Simulation summary

O vacancy in the interfacial region between an amorphous Al₂O₃ film and the SnO(001) substrate, 0.8 Å into the amorphous Al2O3 from interface 2, at a site bonded to 2 Al
functional: TASK
remark: one site in one model; one charge is only metastable; includes a wider rearrangement of the stack; not converged with the cell's size; a lower structure may be missing; the same calculation in HSE06 missed its lab check
transition level above valence band of SnO (+2/0): -0.04 eV